First-principles data

Formula & Symmetry & System & experiment & Functional & Remark & Result \\
\hline
V3Cr3C & Fd-3m & (110) surface, no spin & - & DFT-r2SCAN & - & surface energy 3.4 J/m² \\
NaAlGeO$_{4}$ & Pna2$_{1}$, #33 & - & - & DFT-r2SCAN & - & bulk modulus 51 GPa \\
RhCu$_{12}$Ga$_{3}$ & P4/mmm, #123 & - & - & DFT-r2SCAN & - & volume 12 Å³ per atom \\
URb$_2$Br$_6$ & P2$_1$/c, #14 & - & - & r2SCAN+U & - & volume 39 Å³ per atom \\
B1 niobium monocarbide & - & - & - & r2SCAN+rVV10 & - & net moment 0.0 μB per atom \\
Bergman phase Mg$_{8}$Zn$_{9}$Al$_{3}$ & - & - & - & DFT-r2SCAN & - & net moment 0.0 μB per atom \\
NaSmS$_{2}$ & R-3m, #166 & - & - & DD-r2SCANH & 4f levels left out & calculated band gap 3.7 eV \\
Ca$_{4}$Cu$_{3}$Ga & Pm, #6 & - & - & DFT-r2SCAN & - & energy of formation -0.2 eV per atom \\
scandium vanadate & C2/m, #12 & - & ScVO4 (I41/amd): density = 3.6 g/cm³ & r2SCAN+rVV10 & - & density 3.55 g/cm³; energy above competing phases 95 meV/atom; cohesive energy 6.50 eV/atom \\
YAl$_{15}$N$_{16}$ & Pmm2, #25 & - & - & DFT-r2SCAN & - & density 3.43 g/cm³; cohesive energy 5.76 eV/atom \\
Ba$_{4}$Mo$_{3}$S$_{7}$ & Fm-3m, #225 & neutral sulfur vacancy defect & - & DFT-r2SCAN & - & change of the net moment by a vacancy 0.00 μB \\
SrMgSbCl & R-3m & - & - & a search for surface states (r2SCAN+rVV10) & - & calculated part of the gap that surface states fill 0.00 eV; calculated reach of filled surface states into the gap 0.00 eV; calculated reach of empty surface states into the gap 0.00 eV \\